Computed values

HSE06 predicts that Au on Mg's site in MgO (space group Fm-3m) (charge -1) has a distance between Au and its 6 nearest O neighbours of 2.31 Å and a force constant k of the Au–O stretch (6 nearest O atoms) of 5.0 eV/Å². r²SCAN predicts that Au on Al's site in α-Al2O3 (space group R-3c) (charge +2) has a distance between Au and its 3 nearest O neighbours of 1.98 Å, a force constant k of the Au–O stretch (3 nearest O atoms) of 17.6 eV/Å², an interatomic distance r between Au and its 4th–6th closest O atoms of 2.00 Å and an Au–O stretching force constant for the 4th to 6th nearest O atoms of 15.2 eV/Å². r²SCAN gives Au on Zn's site in ZnInGaO4 (space group R3m) (ordered model, charge +1) a shortest Au–O interatomic distance of 2.02 Å, a k_stretch(Au–O) for the nearest O of 12.4 eV/Å², a 2nd to 4th shortest Au–O interatomic distance of 2.04 Å, a radial force constant kr between Au and each of the 2nd to 4th closest neighbouring O atoms of 10.6 eV/Å², an Au–O distance (5th nearest O atom) of 2.52 Å and a bond-stretching force constant k between Au and its 5th closest O atom of 1.2 eV/Å².